Calculated properties

Task: estimate the SG4 result for Zr$_2$WRu$_3$Si$_3$ [Amm2, No. 38] (+3% biaxial (001) strain at constant perpendicular cell length).
Answer: mean density of states in a window of roughly ±0.2 eV centred on E$_F$ 0.627 states/eV per atom, E(ε) − E(0) 40.13 meV atom⁻¹ and average in-plane stress (tensile positive) 13.40 GPa

Task: estimate the DFT-r2SCAN result for ZrNbMo2S8 [P-6m2].
Answer: mean density of states in a window of roughly ±0.4 eV centred on E$_F$ 0.274 states/eV per atom

Q: What does PBEsol+D3(BJ)-ATM+SOC give for Sb$_2$InSn [P4/mmm, No. 123] ((001) in-plane biaxial strain of -2%)?
A: The average in-plane stress (tensile positive) is -4.134 GPa.

Q: What does DFT-r2SCAN give for Cr$_4$AgZnO$_8$ [F-43m, No. 216]?
A: The volumetric mass density is 5.593 g cm⁻³, the average distance from each atom to its closest neighbor is 1.982 Å, the length of lattice vector a is 8.457 Å and the ⟨d$_{NN}$⟩ (O site, 4-fold coordination) is 2.007 Å.